DFT results

* U2SbN2 (No. 164), (11-20) surface plane, 3.8 Å film: DFT (PBEsol) density of electronic states g(E) within roughly 0.2 eV on either side of the Fermi level 2.486 states/eV per atom, spin polarization near the Fermi level 96.74 %, largest local spin magnetic moment μ_spin 1.138 Bohr magnetons